TaNb8 [I4/mmm], (100) surface, 14.7 Å film
functional: r²SCAN
work function φ: 3.56 eV

VMo4Ir5 [P4/mmm], (101) surface, 10.8 Å film
functional: r²SCAN+SOC
remark: doubtful: it includes the strain energy of another functional's geometry
surface formation energy: 3.16 J/m2